compound  case  method  r(Cl–Hf) for the newly formed bond, product [Å]
HfF4(100) surface  ligand transfer F* + BCl3 → Cl* + BFCl2, which hands Cl to a top Hf atom (originally bonded to 6 F; already with 1 Cl in place of as many F), 1.52 nm² supercell  r²SCAN+rVV10  2.63